formula  space group  functional  remark  mixing energy relative to Ge and Si in the Fd-3m structure [meV/atom]
cubic ordered Si0.625Ge0.375  P-43m  WC  doubtful: it includes the strain energy of another functional's geometry  14.72
cubic ordered Si0.125Ge0.875  P-43m  GGA-PBE  -  11.39
zinc-blende Si0.5Ge0.5  F-43m  PBE0  doubtful: it includes the strain energy of another functional's geometry  14.50